First-principles data

Calculations on the ligand transfer F* + HCl → Cl* + HF, which hands Cl to a top Y atom (originally bonded to 8 F) on YF3(010) surface (in-plane supercell area: 1.66 nm2) with r2SCAN+rVV10 yield a QTAIM charge of the reacting Y atom in the transition state of 2.42 e, a QTAIM charge of the reacting F atom in the transition state of -0.76 e, a QTAIM charge of the reacting H atom in the transition state of 0.63 e and a QTAIM charge of the reacting Cl atom in the transition state of -0.66 e.
Calculations on the reaction CO* → C* + O* on Si-terminated NbSi2(10-12) precovered with 11.7 O per nm² (periodic surface cell of 1.53 square nanometres) with r2SCAN+rVV10//rev-vdW-DF2 (remark: not checked against measurements; the surface itself rearranges; the layer rearranges into a higher form than its reference, and a lower one may exist; the layer has a lower arrangement that the search missed; may include a further rebuilding of the surface) yield a surface reaction energy ΔE, each adsorbate in its own cell of -1.15 eV.
Calculations on the reaction Ta(CH3)3Cl2* + H* → Ta(CH3)3Cl* + HCl* on Si-terminated TaSi2(10-12) precovered with 13.8 H per nm² (periodic surface cell of 1.53 square nanometres) with r2SCAN+rVV10//rev-vdW-DF2 (remark: the same calculation in rev-vdW-DF2 missed its lab check on clean surfaces' barriers; the layer rearranges into a higher form than its reference, and a lower one may exist; it binds differently on the clean surface) yield a coverage-induced shift of the transition-state energy from its clean-surface value, both relative to the gas phase of 1.69 eV.
Calculations on La-doped tetragonal (P42/nmc) Hf0.5Zr0.5O2 with La on 12.5% of cation sites and compensating vacancies on 3.12% of O sites (epitaxially strained to the (001) plane of the polar phase at +2% biaxial strain, in its own lowest-energy orientation, single Hf14Zr14La4O62 SQS) with LDA (remark: the same calculation in r2SCAN+rVV10 missed its lab check; the polar phase is strongly distorted; the tetragonal cell is distorted, and is tetragonal only on average) yield a ΔE vs. polar Pca21 film of -9.5 meV per formula unit.
With PBE0-D3(BJ) on r2SCAN+rVV10 geometries, we obtain for the reaction Si-C + H2 → Si-H + H-C of one molecule with one Si-C bond in Si46N32C26H28 model of a-SiCN:H at 21 at% H (scissile bond 2.03 Å, one site picked for a low-lying TS, Si reaction center bound to 2 N and 2 C, departing C bound to 4 Si at 112°, 121° and 131° from the scissile bond) (remark: not checked against measurements; the glass is a bond-switching model; this glass's gap and easiest reactions may be those of defects) an energy of the unreacted molecule adjacent to the bond vs. the isolated molecule and guest-free glass of -0.02 eV.
With one-shot HSE06 on r2SCAN+rVV10 orbitals and geometries, we obtain for a (10-10) slab in vacuum with 6 cation layers cleaved from bulk wurtzite ZnO (space group P6_3mc) (2 × 1 lateral supercell, no passivation, Ga_Zn ×1 and N_O ×1 per 34 Å² cell, dopants in the outermost cation plane) (remark: the same calculation in r2SCAN+rVV10 missed its lab check) a segregation energy of gallium relative to the middle of the film, negative if favourable of -0.786 eV per Ga.
Calculations on a Zn atom (bonded to 5 O at 1.96 to 2.32 Å) in amorphous In-Zn-O with In:Zn = 2:1 (quenched structure 5, no defects) with HSE06 on r2SCAN geometries (remark: such values missed their lab check; a learned potential made the glass) yield a ⁶⁷Zn quadrupole coupling constant (C_Q) of 24.3 MHz.
Calculations on the elementary step Zr(CH3O)(CH3)* → Zr(CH3)* + CH3O* over silicon-terminated ZrSi2(021) indexed with c < a < b with optB88-vdW//rev-vdW-DF2 (remark: this method puts whole depositions too far uphill) yield a surface reaction energy ΔE, each adsorbate in its own cell of 0.12 eV.
With PBEsol on r2SCAN+rVV10 geometries, we obtain for a free-standing (100) slab of polar orthorhombic (Pca21) HfO2 with 6 cation layers (polar axis c, 1×2 cell, bare, doped with 1 N for O and 1 F for O per 51 Å² cell, dopants in the outermost cation layer) (remark: not checked against measurements) a N dopant solution energy vs. HF and NH3 taken in and H2O expelled of 0.979 eV per N and a doping-induced shift of the dopant-side vacuum level relative to the far-side vacuum level of -0.46 eV.
Calculations on an H atom (neighbours In at 1.77 Å (which has 4 O), In at 2.05 Å (5 O), Zn at 2.22 Å (4 O); nearest O at 2.45 and 2.79 Å) at an O vacancy holding one H (charge +1; as H on metal; the missing O was bonded to 2 In and 2 Zn; nearest metals In at 1.8 Å, In at 2.1 Å, Zn at 2.4 Å, Zn at 2.7 Å and Zn at 2.9 Å) in amorphous oxide with a metal composition of In:Ga:Zn = 5:1:6 with r2SCAN (remark: such values missed their lab check, which had only other elements; a learned potential made the glass; includes a lasting rearrangement of the glass) yield a quadrupolar coupling C_Q(²H) of 0.057 MHz and an EFG tensor asymmetry of 0.41.
Calculations on a Hf atom (bonded to 6 O at 2.02 to 2.35 Å; bonded to the added O; 0.5 Å into the amorphous HfO2 from the interface) at interstitial O (charge 0; 0.5 Å into the amorphous HfO2 from the interface) in a stack of a-HfO2/a-InGaZnO4 stack with HSE06 (remark: one small model of the interface) yield a ground-state Hf partial charge from intrinsic atomic orbitals of 1.61 e.
With optB88-vdW//rev-vdW-DF2, we obtain for Ni(CH2CHCH2)Cp adsorbed on Ni/Si-terminated NiSi(111) precovered with 4.3 I per nm² (periodic surface cell of 1.16 square nanometres) (remark: the same calculation in rev-vdW-DF2 missed its lab check on clean surfaces; it binds differently on the clean surface) a ΔE_ads relative to the clean surface (positive = weaker adsorption) of 1.01 eV.
With r2SCAN-D4//ωB97X-D3(BJ), we obtain for the gas-phase ligand exchange AlH(C2H5)2 + SiH4 → AlH2(C2H5) + SiH3CH2CH3 (remark: not checked against measurements) a ΔH‡(298 K) relative to separated reactants on the singlet surface of 70.3 kJ mol⁻¹.
With rev-vdW-DF2, we obtain for the band of the scissor of NH2 bonded to Hf (one mode per cell) at the reacting site after the step O-HfBr3* + NH3 → O-HfBr2(NH2)* + HBr (earlier: HfBr4 binds at O-H and loses Br as HBr) on (101) surface of α-cristobalite SiO2 with 4.9 Q³ silanols/nm² (slab model with a cell area of 1.6 nm²) (remark: such values missed their lab check in r2SCAN+rVV10; the product may have lower forms) a harm. freq. of 1491 cm^-1.
With r2SCAN+rVV10, we obtain for a single Al adatom on monolayer WS2 under 1.5% of biaxial tension (remark: this method missed its lab check on metal adatoms; may depend on the cell and k-mesh) an atomic adsorption energy with respect to the isolated atom (negative means binding) of -1.217 eV.
Calculations on Co_{i} in sapphire (aluminum oxide) (charge 0, spin 1/2, about C1 symmetry, nucleus: Al with 5 O at 1.81 to 2.22 Å and 1 Co at 2.07 Å, 2.07 Å from the atom with the most spin) with HSE06 (remark: this charge is never the stable one) yield a ²⁷Al nuclear quadrupole coupling constant (NQCC) of -18.6 MHz, an asymmetry parameter of the electric-field-gradient (EFG) tensor of 0.07, a site spin magnetisation (Voronoi-cell integration) of -0.088 electrons, a PAW-sphere s spin population of the atom of -0.039 electrons, a p contribution to the site's PAW-sphere spin magnetisation of -0.030 electrons and a d contribution to the site's PAW-sphere spin magnetisation of -0.006 electrons.
With DLPNO-CCSD(T)/CBS//B3LYP-D4 plus ωB97M-V/SMD solvation, we obtain for silicon–bromine bond cleavage by HF in aqueous media on a halogen-etched silicon surface modeled as a SiH2(SiH3)–Br cluster (plus 3 explicit H2O, etchant conc. 1 M, proceeding associatively) (remark: this method missed its lab check; the change with temperature is unreliable; rough, as its top isn't a saddle) a common logarithm of the transition-state theory (TST) rate per bond per second in 1 molar etchant at 80 °C of 6.2.
With r2SCAN+rVV10//rev-vdW-DF2, we obtain for cyclo[C(O)CHCH2CHCHCHCHCH](ads) + O(ads) → cyclo[C(O)CCH2CHCHCHCHCH](ads) + OH(ads) on Rh(100) (remark: the same calculation in rev-vdW-DF2 missed its lab check) an activation barrier with respect to the separately adsorbed reactants of 1.09 eV.
With HSE06 on r2SCAN+rVV10 geometries, we obtain for Hf0.5Zr0.5O2 (Pca2₁) (epitaxially strained to the (011) plane of the polar phase at -2% biaxial strain, in its own lowest-energy orientation, single Hf16Zr16O64 SQS) (remark: not checked against measurements) a calculated band-gap energy of 5.70 eV.
Calculations on an In atom (with a share of the trapped electrons; neighbours O at 2.15, 2.22, 2.30, 2.41 and 2.50 Å; nearest metal Ga at 2.80 Å; 1.76 Å from the defect) at an O vacancy holding one H (charge -1; as H on metal; the missing O was bonded to 1 In, 1 Ga and 1 Zn; nearest metals Ga at 1.5 Å, In at 1.8 Å, Zn at 2.1 Å, In at 3.6 Å and In at 3.6 Å) in amorphous oxide with a metal composition of In:Ga:Zn = 2:1:1 with r2SCAN (remark: such values missed their lab check, which had only other elements; a learned potential made the glass; it may ionize in a larger cell; metals trap two of the electrons, and in HSE06 such forms are almost never as stable as charge +1) yield a ¹¹⁵In quadrupolar coupling constant C_Q of 204 MHz and an EFG tensor asymmetry of 0.31.
With HSE06, we obtain for Ca_{Al} in ordered Ga0.125Al0.875N (space group Cm) (atomically ordered alloy, substitution at the 2a Wyckoff site, 4 neighbouring N atoms, average site–N distance 1.90 Å) (remark: a lower state may be missing; not checked against measurements) an E_ZPL (electron capture, initial charge 0) of 4.28 eV, a lattice relaxation energy for electron capture by the 0 charge state of 0.78 eV, an average phonon energy ⟨ħω⟩ for electron trapping at a defect of charge 0 of 75 meV, a lower bound on the electron–phonon coupling strength (Huang–Rhys S) for electron capture at defect charge 0 of 10.4, a classical barrier for nonradiative electron capture in the 0 charge state of 3.93 eV and a peak emission energy E_em for electron capture at charge 0 (if radiative) of 3.50 eV.
With ωB97X-D3(BJ), we obtain for the gas-phase abstraction Nb((CH3)3CN)(N(CH3)2)3 + CH3 → Nb((CH3)3CN)(CH3NCH2)(N(CH3)2)2 + CH4 a ΔS_rxn at 298 K and 1 bar of 16.4 J/(mol K) and a ΔZPE_rxn of 1.4 kJ mol⁻¹.
With transition-state theory with Eckart tunneling on CCSD(T)//ωB97X-D3(BJ), we obtain for gas-phase ligand exchange between WHF5 and SiH4 to form WH2F4 and SiH3F (remark: not checked against measurements; its basis overbinds saddles with such heavy atoms, so the barrier is probably too low) a log10 k_HPL at 100 °C (k in cm³/molecule/s) of -17.4, a log10 k_HPL at 200 °C (k in cm³/molecule/s) of -16.6, a log10 k_HPL at 300 °C (k in cm³/molecule/s) of -16.1 and a log10 k_HPL at 400 °C (k in cm³/molecule/s) of -15.7.
Calculations on an O atom (bonded to 1 Ga and 2 Zn; 3.24 Å from the defect) at an O vacancy holding two H (charge +2; as one H on metal and a hydroxyl; the missing O was bonded to 2 Ga and 1 Zn; nearest metals Zn at 1.7 Å, Ga at 1.8 Å, Ga at 3.0 Å, Ga at 3.1 Å and Ga at 3.6 Å) in amorphous Ga-Zn-O with Ga:Zn = 1:1 with HSE06 on r2SCAN geometries (remark: such values missed their lab check; a learned potential made the glass; includes a lasting rearrangement of the glass) yield a NQCC C_Q for ¹⁷O of -3.65 MHz.
With B3LYP-D4/C-PCM, we obtain for neutral hydrolysis of the Si-O bond of Si(CH2CH2CF3)(OH)2-OSiH3 in water (cluster model of a low-k film or silane monolayer) (associative pathway in pure water, 3 extra explicit H2O) (remark: this method missed its lab check) an increase in Gibbs energy at 25 °C across the pair of points setting the barrier in ωB97M-V of 110.2 kJ mol⁻¹.
Calculations on Sc on Hf's site in HfSiO4 (space group I41/amd) (net spin 2 μB at charge +1 and 1 μB at charge 0) with HSE06 + one-dimensional multiphonon theory (remark: the same atoms are lower as another defect; a real capture probably passes through an excited state; from an extrapolated curve; such values missed their lab check badly, and real capture can be far faster) yield a hole capture cross-section σ_p at 300 K via direct multiphonon emission, defect charge q = 0 before capture of 1.3e-16 cm², a hole capture cross-section σ_p at 150 K via direct multiphonon emission, defect charge q = 0 before capture of 6.8e-18 cm², a hole capture cross-section σ_p at 450 K via direct multiphonon emission, defect charge q = 0 before capture of 5.3e-16 cm², a hole trapping coefficient at 300 K via direct multiphonon emission, trap charge state 0 prior to capture of 7.8e-10 cm³/s and a local Arrhenius activation energy of the cross-section for capturing a hole at charge 0, near 300 K of 0.10 eV.
With rev-vdW-DF2, we obtain for an ordered monolayer of the phosphonic acid C11H25O4P (R-PO(OH)2 → RPO3H* + H*, R = 11-hydroxyundecyl, H* on a surface anion) on bare (10-10) surface of GaN (1-molecule cell, 3.04 molecules/nm²) (remark: this kind of calculation missed its lab check; protons moved, so the layer isn't quite the equation's product) an adlayer thickness from the outermost atom of the uncoated surface to that of the adsorbates, disregarding hydrogen of 11.1 Å.
With RPBE, we obtain for CdTe (space group F-43m) (in biaxial tension in (100), equal strains in the plane, free along its normal) a mean in-plane true stress σ_∥ (biaxial ε = 12%) of 3.31 GPa, a mean in-plane true stress σ_∥ (biaxial ε = 14%) of 3.76 GPa, a mean in-plane true stress σ_∥ (biaxial ε = 16%) of 4.24 GPa and a mean in-plane true stress σ_∥ (biaxial ε = 18%) of 4.74 GPa.
With r2SCAN with half a core hole, we obtain for an O atom (neighbours Zn at 1.95 Å (which has 4 O), In at 2.06 Å (5 O), In at 2.13 Å (6 O)) in amorphous In-Zn-O with In:Zn = 5:1 (undefected host, quenched structure no. 2, broadening width 1 eV, energies corrected to reproduce the experimental peak in ZnO) (remark: not checked against measurements; a learned potential made the glass) an O K-edge XAS peak cross-section (1st of 4 peaks) of 0.77 Mb, an O K-edge XAS intensity at the top of peak 2 of 4 (as a cross section) of 0.85 Mb, an O K-edge absorption cross section at the 3rd of 4 peaks of 0.93 Mb and a σ_abs at the 4th of 4 O K-edge maxima of 0.53 Mb.
With HSE06, we obtain for Ti_{Si}–P_{Si} in 4H-silicon carbide (space group P63mc) (4H polytype, charge 0, spin 1/2, on the quasi-cubic site of Si and the quasi-cubic site of Si, about C1 symmetry, nucleus: C with 3 Si at 1.84 to 1.85 Å and 1 Ti at 2.11 Å, 2.11 Å from the atom with the most spin) a smallest-magnitude principal value of the ¹³C hyperfine tensor of -12.5 MHz, a ¹³C hyperfine tensor eigenvalue with the second-largest absolute value of -13.0 MHz, a ¹³C hyperfine principal value A_zz (largest in magnitude) of -15.1 MHz and a part of the ¹³C hyperfine constant a_iso due to core-electron spin polarization of 1.38 MHz.
Calculations on the aqueous oxidation of the Si-Si bond of SiH2-Si on an edge of a ten-atom cage cut from silicon and capped with H, as on a (100) face (a cluster model of silicon) by H2SO5 (3 further explicit waters, etchant at 1 mol/L, its parts already together, one-step oxidation) with PBE0-D3(BJ)/SMD//B3LYP-D4 (remark: this method missed its lab check) yield a free energy of activation ΔG_act (25 °C, max. rise from reactants or any prior minimum) of 125.8 kJ mol⁻¹ and a lg(k/s⁻¹) per bond from Eyring theory at 25 °C and c(preassociated etchant) = 1 mol/L of -9.2.
With r2SCAN, we obtain for Co_{Y} in cubic yttria (space group Ia-3) (Y sublattice position coordinated by 6 O atoms, mean separation 2.28 Å, total spin magnetization 6 μB (charge state +2), 5 μB (charge state +1), metastable state of the +1 defect) (remark: the same atoms are lower as another defect; the spin is unsure; one charge would lose its carrier to a band; such energies were too low in their lab check) a vertical emission energy for radiative electron capture at charge state +2 of 3.77 eV.